DFT results

Within transition-state theory on r²SCAN+rVV10, the reaction HfCl4 → HfCl3* + Cl* at a full inhibitor layer of p-toluidine (bound by toluidine → C7H8N* + ½ H2; 1.9 per nm²) on clean Ru(0001) surface (surface cell area 1.57 nm², p = 10 Pa) (remark: not checked against measurements; an unconfirmed saddle; the inhibitors move aside, over an unknown barrier; the top may be a constrained point on the way into the layer; with estimated vibrations) is found to have an Arrhenius activation energy for reaction from the adsorbed state (250 °C) of 0.16 eV, a log10 of the pre-exponential factor for the reaction from the adsorbed state in s⁻¹ at 250 °C of 13.1, a log10 of the first-order rate constant for reaction of the adsorbed species, in s⁻¹, at 250 °C of 11.5, a log10 of the reverse rate constant in s⁻¹ at 250 °C of 9.9 and a base-10 logarithm of the per-site forward rate in s⁻¹ at 250 °C, assuming no reverse reaction of 4.1.
The reaction Cl* + MoF6 → F* + MoF5Cl on Cl-terminated monoclinic HfO<sub>2</sub>(-111) (2.3 terminal and 6.9 bridging Cl nm⁻²) (simulation cell cross-section 1.31 nm²) was studied in HSE06-D3(BJ)//r²SCAN+rVV10 (remark: r2SCAN+rVV10 missed its lab check on barriers; includes the strain of a crowded layer; the saddle covers only part of the step), where its ΔE‡ (from the adsorbed state) equals 0.89 eV and its apparent barrier (transition state vs. separated reactants) equals 0.48 eV.
The reaction MoO2Cl2 → MoO2Cl* + Cl* at a full inhibitor layer of iodoethane (bound by EtI → C2H5* + I*; 2.6 per nm²) on bare Mo(110) (1.54 nm² cell, gas at 10 Pa) was studied in transition-state theory on rev-vdW-DF2//r²SCAN+rVV10 (remark: not checked against measurements; a higher saddle may lie on the way; from a constrained structure, not a true saddle; the inhibitors move aside, over an unknown barrier; with estimated vibrations), where its log10(net TOF / s⁻¹) at 250 °C, without competing reactions equals 4.2, its log10(net TOF / s⁻¹) at 400 °C, without competing reactions equals 3.7 and its log10(net TOF / s⁻¹) at 550 °C, without competing reactions equals 3.0.
The reaction OMe* + MoOCl4 → Cl* + MoOCl3(OMe) on α-cristobalite SiO2(101) with 4.9 OCH3 per nm² (1.63 nm² cell) was studied in HSE06-D3(BJ)//r²SCAN+rVV10 (remark: not checked against measurements), where its reaction energy from the separated reactants to the adsorbed products equals -0.42 eV, its energy of the separated products relative to the separated reactants equals 0.04 eV and its energy required to desorb the gaseous product equals 0.47 eV.
Within rev-vdW-DF2//r²SCAN+rVV10, the reaction Ru(cymene)(chd) → Ru(cymene)* + chd* (Ru(cymene)(chd) = (1,3-cyclohexadiene)(p-cymene)ruthenium) at a full inhibitor layer of aniline (bound by aniline → C6H6N* + ½ H2; 4.5 per nm²) on pristine TiN(100) (simulation cell cross-section 1.78 nm²) (remark: not checked against measurements; a surface atom is drawn up, over an unknown barrier; from a constrained structure, not a true saddle) is found to have an apparent barrier (transition state vs. separated reactants) of 5.68 eV and a ΔE‡ (from the adsorbed state) of 6.23 eV.
Within transition-state theory on optB88-vdW//r²SCAN+rVV10, the reaction RuCp2 → Ru(C5H5)* + C5H5* (RuCp2 = bis(cyclopentadienyl)ruthenium) on O-precovered W(110) (θ = 0.5 ML, threefold hollows, 2×1 structure) (surface cell area 1.13 nm², p = 10 Pa) (remark: r2SCAN+rVV10 missed its lab check on sticking probabilities; a lower path may exist; the product can fall back, so it assumes a further step that takes 1 s; the saddle may be that of another motion; with estimated vibrations) is found to have a log10(net TOF / s⁻¹) at 150 °C, without competing reactions of -9.0, a log10(net TOF / s⁻¹) at 250 °C, without competing reactions of -8.9, a log10(net TOF / s⁻¹) at 350 °C, without competing reactions of -9.6 and a log10(net TOF / s⁻¹) at 450 °C, without competing reactions of -10.0.
Tricarbonyl(trimethylenemethane)ruthenium adsorbed on a full inhibitor layer of 1,3-diisopropylimidazol-2-ylidene (bound by IiPr → IiPr*; 1.3 per nm²) on clean Cu(111) surface (simulation cell cross-section 1.48 nm²) was studied in transition-state theory on optB88-vdW//r²SCAN+rVV10 (remark: not checked against measurements; with estimated vibrations), where its log10 of the first-order rate constant for molecular desorption in s⁻¹ at 150 °C equals 11.2 and its log10 of the first-order rate constant for molecular desorption in s⁻¹ at 250 °C equals 12.5.
Within transition-state theory on HSE06-D3(BJ)//r²SCAN+rVV10, the reaction [C8H11O2Si]* + Mo(CO)6 → [C8H11O2Si]Mo(CO)5* + CO at a full inhibitor layer of trimethoxy(phenyl)silane (bound by SiPh(OMe)3 + H* → SiC8H11O2* + CH4O; 1.8 per nm²) on amorphous Al<sub>2</sub>O<sub>3</sub> surface with an OH density of 7.2 nm⁻² (surface cell area 1.11 nm², p = 10 Pa) (remark: not checked against measurements; one patch of a glass that a learned potential made; the slab has a lower form; with estimated vibrations) is found to have a log10(net TOF / s⁻¹) at 150 °C, without competing reactions of -9.7, a log10(net TOF / s⁻¹) at 250 °C, without competing reactions of -7.8 and a log10(net TOF / s⁻¹) at 350 °C, without competing reactions of -6.5.
The reaction [C6H5O]* + MoCl5 → Cl* + [C6H5O]MoCl4 at a full inhibitor layer of phenol (bound by phenol → C6H5O* + H*; 1.7 per nm²) on a-Si<sub>3</sub>N<sub>4</sub> with 4.3 NH<sub>2</sub>/nm² and 4.3 NH/nm² (simulation cell cross-section 1.16 nm²) was studied in HSE06-D3(BJ)//r²SCAN+rVV10 (remark: not checked against measurements; its edge-sharing tetrahedra may be unusually reactive; one patch of a glass that a learned potential made; the slab has a lower form), where its energy of the separated products relative to the separated reactants equals 0.15 eV.
The reaction Ru(tmm)(CO)3 → Ru(tmm)(CO)2* + CO (Ru(tmm)(CO)3 = tricarbonyl(trimethylenemethane)ruthenium) at a full inhibitor layer of aniline (bound by aniline + OH* → C6H6N* + H2O; 2.7 per nm²) on amorphous MoO3 with 4.1 OH per nm² (a model of molybdenum's native oxide) (1.46 nm² cell) was studied in r²SCAN+rVV10 (remark: not checked against measurements; from a constrained structure, not a true saddle; one patch of a glass that a learned potential made), where its apparent barrier (transition state vs. separated reactants) equals 1.08 eV, its ΔE‡ (from the adsorbed state) equals 1.86 eV and its transition-state destabilization by the inhibitor (positive if raised), inhibited minus uninhibited surface at their respective best sites equals 0.29 eV.